Computed values

oxygen interstitial in melt-quenched amorphous InGaZnO4 (270 K/ps) (site stable as a peroxide at charge 0, O coordinated by Ga (1.98 Å) and Ga (2.12 Å), its partner O by In (2.09 Å) and In (2.22 Å)) was studied in DD-PBE0 (remark: a learned potential made the glass; not checked against measurements, and a related check on crystals missed; a single hole may be bound too weakly; one site in one model; includes a lasting rearrangement of the glass; a lower form of another sort isn't counted), where its (-/2-) defect level below the bottom of the conduction band equals 2.32 eV and its (-/2-) defect level above the top of the valence band equals 0.97 eV.